Calculated properties

With LAK on r2SCAN geometries, we obtain for a Ga atom (neighbours O at 1.82, 1.85 and 1.86 Å; H at 1.65 Å; nearest metal Zn at 3.03 Å; 1.65 Å from the defect) at an O vacancy holding one H (charge +1; as H on metal; the missing O was bonded to 2 Ga and 1 Zn; nearest metals Zn at 1.9 Å, Ga at 2.0 Å, Ga at 3.1 Å, Zn at 3.3 Å and Zn at 3.5 Å) in amorphous GaZnO_x (Ga/Zn = 1/1) (remark: such values missed their lab check; a learned potential made the glass) a quadrupole coupling C_Q of ⁷¹Ga of -9.1 MHz and a field-gradient asymmetry η of 0.34.

Calculations on an F atom (bonded to Si of the surface) of reacted hexafluorobutadiene (split into C4F5 (on Si) and F (on Si)) on Si(100)-(2×1) with the dangling bond of every dimer atom saturated by one F (adsorbed at a surface density of 0.85 × 10¹⁴ per cm²) with PBEsol ΔSCF on r2SCAN+rVV10 geometries (remark: its lab check passed, but had no case like this; other products may be lower) yield a core-level F 1s binding energy (from the vacuum level of the adsorbate-free surface, calibrated to one measured line) of 692.18 eV.

Calculations on the loss of one F ligand from Al(N(CH3)2)F2* to form Al(N(CH3)2)F* and F* on NiAl(100) with Al termination with RPBE//rev-vdW-DF2 (remark: this method puts whole depositions too far uphill) yield a reaction energy (each species adsorbed separately) of -0.08 eV.

With transition-state theory on HSE06//r2SCAN+rVV10 with r2SCAN+rVV10's prefactor, we obtain for an adsorbed Pd monomer on clean α-Al2O3(0001) (remark: the same calculation in r2SCAN+rVV10 missed its lab check on barriers) a rate per path of hopping in the easiest direction (25 °C) of 3.8e+06 s⁻¹, a rate per path of hopping in the easiest direction (100 °C) of 5.8e+07 s⁻¹, a rate per path of hopping in the easiest direction (250 °C) of 1.3e+09 s⁻¹ and a rate per path of hopping in the easiest direction (400 °C) of 7e+09 s⁻¹.